| compound | space group | method | result |
|---|---|---|---|
| VGa2Cl8 | C2/c | r²SCAN+U+rVV10 | abs(C_Q) for V 0.444 MHz; frequency of the uppermost V NQR line 0.095 MHz |
| TaUNa2O6 | P4mm | r²SCAN+U | abs(C_Q) for Ta 1655 MHz; frequency of the uppermost Ta NQR line 355 MHz |
| La2ZnAl | Pmm2 | DFT (r2SCAN) | abs(C_Q) for Al 4.12 MHz; frequency of the uppermost Al NQR line 1.21 MHz |
| brownmillerite GaMnSr2O5 | - | r²SCAN+U | abs(C_Q) for Mn 5.87 MHz; frequency of the uppermost Mn NQR line 1.76 MHz; V_zz(Ga) -8.69 ×10²¹ V/m²; η_Q(Ga) 0.30; abs(C_Q) for Ga 35.9 MHz; frequency of the uppermost Ga NQR line 18.2 MHz |
| LaCoGe2 | Cmmm | DFT (r2SCAN) | abs(C_Q) for Co 46.6 MHz; frequency of the uppermost Co NQR line 9.89 MHz |
| Sn2PdLaCa | C2/m | DFT (r2SCAN) | abs(C_Q) for La 25.7 MHz; frequency of the uppermost La NQR line 5.50 MHz; V_zz(Pd) 6.44 ×10²¹ V/m²; η_Q(Pd) 0.02; abs(C_Q) for Pd 103 MHz; frequency of the uppermost Pd NQR line 30.8 MHz |
| C11H5F4NO | P-1 | r²SCAN+rVV10 | abs(C_Q) for N 2.95 MHz; frequency of the uppermost N NQR line 2.46 MHz |
| HfPt2Ge | Cmcm | DFT (r2SCAN) | abs(C_Q) for Ge 1.11 MHz; frequency of the uppermost Ge NQR line 0.182 MHz |
| Ru5Mg2GeSi2 | P4/mbm | DFT (r2SCAN) | abs(C_Q) for Ge 33.1 MHz; frequency of the uppermost Ge NQR line 5.51 MHz; V_zz(Si) 0.35 ×10²¹ V/m²; η_Q(Si) 0.26 |
| In4NiBa | Cmcm | DFT (r2SCAN) | abs(C_Q) for Ni 3.20 MHz; frequency of the uppermost Ni NQR line 1.61 MHz |
| Ga2ScAcO6 | R-3 | DFT (r2SCAN) | abs(C_Q) for Ga 19.9 MHz; frequency of the uppermost Ga NQR line 9.95 MHz; V_zz(Ac) -80.3 ×10²¹ V/m²; η_Q(Ac) 0.00; V_zz(O) -3.92 ×10²¹ V/m²; η_Q(O) 0.95 |
| SrCoGe3 | I4mm | DFT (r2SCAN) | abs(C_Q) for Co 6.26 MHz; frequency of the uppermost Co NQR line 1.34 MHz |
| In2BiCsBr6 | R3 | r²SCAN+rVV10 | abs(C_Q) for Bi 6.10 MHz; frequency of the uppermost Bi NQR line 1.02 MHz |
| RhRuYGe2 | I-4m2 | DFT (r2SCAN) | abs(C_Q) for Ge 24.0 MHz; frequency of the uppermost Ge NQR line 3.81 MHz |
| Na3Al(BO3)2 | P-3m1 | DFT (r2SCAN) | abs(C_Q) for B 2.72 MHz; frequency of the uppermost B NQR line 1.36 MHz; V_zz(O) -7.99 ×10²¹ V/m²; η_Q(O) 0.71; abs(C_Q) for O 4.94 MHz; frequency of the uppermost O NQR line 1.37 MHz |
| NdSI | R-3m | r²SCAN+rVV10 | abs(C_Q) for I 48.2 MHz; frequency of the uppermost I NQR line 14.5 MHz |